First-principles data

transition-state theory on r2SCAN+rVV10 gives the reaction [C5H4N]* + Mo(cht)(CO)3 → [C5H4N]Mo(cht)(CO)2* + CO (Mo(cht)(CO)3 = tricarbonyl(cycloheptatriene)molybdenum) at a full inhibitor layer of pyridine (bound by pyridine → C5H4N* + ½ H2; 4.5 per nm²) on clean (100) surface of TiN (1.78 nm² supercell, gas pressure 10 Pa) (remark: not checked against measurements; from a constrained structure, not a true saddle; its electronic state is in doubt; with estimated vibrations) a log10 of the forward prefactor in s⁻¹ at 250 °C, with the adsorbed state as the initial state of 10.8 and a log10 of the rate constant from the adsorbed state in s⁻¹ at 250 °C of -42.8.

r2SCAN+rVV10 gives the reaction OH* + OctSH → C8H17S* + H2O (OctSH = 1-octanethiol) on a-HfO<sub>2</sub> with an OH site density of 6.7 sites/nm² (2.39 nm² periodic slab model) (remark: one patch of a glass that a learned potential made) a Bader atomic charge of the Hf atom taking part in the reaction, at the transition state of 2.70 e, a Bader atomic charge of the O atom taking part in the reaction, at the transition state of -1.23 e, a Bader atomic charge of the S atom taking part in the reaction, at the transition state of -0.50 e and a Bader atomic charge of the H atom taking part in the reaction, at the transition state of 0.40 e.

rev-vdW-DF2//r2SCAN+rVV10 gives the reaction [C6H5N]H* + Ru(EtCp)2 → [C6H5N]Ru(EtCp)* + EtCpH (Ru(EtCp)2 = bis(ethylcyclopentadienyl)ruthenium) at a full inhibitor layer of aniline (bound by aniline → C6H6N* + H*; 1.4 per nm²) on dehydrated a-SiO<sub>2</sub> (1.4 free OH nm⁻², strained and exposed Si) (1.45 nm² periodic slab model) (remark: not checked against measurements; one patch of a glass that a learned potential made; the slab has a lower form) an energy of the transition state with respect to the separated reactants of 1.95 eV, an activation energy from the adsorbed state of 2.81 eV, a ΔE<sub>rxn</sub> (separated reactants → adsorbed products) of 0.95 eV and an E(separated products) − E(separated reactants) of 1.86 eV.

transition-state theory on rev-vdW-DF2//r2SCAN+rVV10 predicts that the reaction [C2H3O2]* + Hf(MeCp)2Me2 → Me* + [C2H3O2]Hf(MeCp)2Me* (Hf(MeCp)2Me2 = dimethylbis(methylcyclopentadienyl)hafnium) at a full inhibitor layer of acetic acid (bound by AcOH → C2H3O2* + ½ H2; 7.4 per nm²) on bare W(110) (1.48 nm² cell, gas at 10 Pa) (remark: not checked against measurements; from a constrained structure, not a true saddle; its electronic state is in doubt; the final products' energy is unknown; with estimated vibrations) has a log10 of the net turnover frequency in s⁻¹ at 150 °C, neglecting competing reactions of -81.4, a log10 of the net turnover frequency in s⁻¹ at 250 °C, neglecting competing reactions of -66.4 and a log10 of the net turnover frequency in s⁻¹ at 350 °C, neglecting competing reactions of -56.3.

HSE06-D3(BJ)//r2SCAN+rVV10 gives tetrakis(dimethylamido)hafnium adsorbed on a full inhibitor layer of (dimethylamino)trimethylsilane (bound by SiMe3(NMe2) + H* → SiC3H9* + C2H7N; 3.4 per nm²), less one molecule per cell, on Si(100)-(2×1) surface with one OH and one H per dimer and all OH groups aligned on one side of the row (1.18 nm² periodic slab model) (remark: not checked against measurements) a molecular E<sub>ads</sub>, negative for exothermic adsorption of -0.90 eV.

optB88-vdW//r2SCAN+rVV10 predicts that the reaction C12H28NSi* → CH2* + C11H26NSi* at a full inhibitor layer of (dimethylamino)dimethyl(octyl)silane (bound by SiMe2(nOct)(NMe2) → SiC12H28N* + ½ H2; 1.9 per nm²) on pristine Ru(0001) (1.57 nm² periodic slab model) (remark: r2SCAN+rVV10 missed its lab check on layers' densities and losses; some of the layer's molecules broke further as it was packed; the reference surface relaxed to a lower form) has an activation energy E<sub>a</sub> of 0.36 eV.

transition-state theory on r2SCAN+rVV10 gives the reaction [C7H15F3NSi]* + MoCl5 → Cl* + [C7H15F3NSi]MoCl4* at a full inhibitor layer of (dimethylamino)dimethyl(3,3,3-trifluoropropyl)silane (bound by SiMe2(C2H4CF3)(NMe2) → SiC7H15NF3* + ½ H2; 2.0 per nm²) on pristine Mo(110) (1.54 nm² supercell, gas pressure 10 Pa) (remark: not checked against measurements; from a constrained structure, not a true saddle; the top may be a constrained point on the way into the layer; with estimated vibrations) a common logarithm of the rate coefficient for the reverse process (per second) at 400 °C of -11.0 and a log10 of the reaction probability at 400 °C of 0.0.

rev-vdW-DF2//r2SCAN+rVV10 gives the reaction N-H* + CCTBA → N-Co2(CO)6(C6H10·H)* (with further changes of bonds; CCTBA = dicobalt hexacarbonyl tert-butylacetylene) on amorphous Si<sub>3</sub>N<sub>4</sub> film surface with NH<sub>2</sub> and NH site densities of 4.3 and 4.3 nm⁻², respectively (1.16 nm² periodic slab model) (remark: r2SCAN+rVV10 missed its lab check on barriers; a higher saddle may lie on the way; a lower path may exist; a lower, reacted state exists; its edge-sharing tetrahedra may be unusually reactive; one patch of a glass that a learned potential made; the slab has a lower form) an activation energy from the adsorbed state of 2.26 eV.

transition-state theory on optB88-vdW//r2SCAN+rVV10 predicts that tetrakis(dimethylamido)hafnium adsorbed on a full inhibitor layer of butyltrihydroxysilane (bound by Si(nBu)(OH)3 → SiC4H11O3* + ½ H2; 5.4 per nm²) on bare Cu(111) (1.48 nm² cell, gas at 10 Pa) (remark: not checked against measurements; the reference layer relaxed to a lower form; with estimated vibrations) has a lg θ<sub>eq</sub> for molecular adsorption at 250 °C, with no reactions considered of -9.2.

transition-state theory on HSE06-D3(BJ)//r2SCAN+rVV10 predicts that the reaction Si(nPr)(OMe)3 → Si(nPr)(OMe)2* + OMe* (Si(nPr)(OMe)3 = trimethoxy(propyl)silane) on amorphous WO3 with 4.1 OH per nm² (a model of tungsten's native oxide) (1.46 nm² cell, gas at 10 Pa) (remark: r2SCAN+rVV10 missed its lab check on sticking probabilities; a higher saddle may lie on the way; an unconfirmed saddle; from a constrained structure, not a true saddle; one patch of a glass that a learned potential made; with estimated vibrations) has a log10 of the rate constant from the adsorbed state in s⁻¹ at 250 °C of 1.3.

transition-state theory on r2SCAN+rVV10 predicts that HfCl4 adsorbed on a full inhibitor layer of ethanol (bound by EtOH → C2H5O* + ½ H2; 7.8 per nm²), less one molecule per cell, on bare cubic TaN(100), distorted (1.54 nm² supercell, gas pressure 10 Pa) (remark: not checked against measurements; its electronic state is in doubt; the adsorbed precursor has a lower state, perhaps behind a barrier; the ideal slab's distortion is peculiar to this cell; with estimated vibrations) has a lg θ<sub>eq</sub> for molecular adsorption at 250 °C, with no reactions considered of -9.6.